r²SCAN run on wurtzite-kesterite Ag2ZnSiS4, (1 0 -2) slab finished: surface energy = 0.45 J m⁻²
r²SCAN run on Sc2GaGe in Amm2 finished: enthalpy of formation = -0.83 eV/atom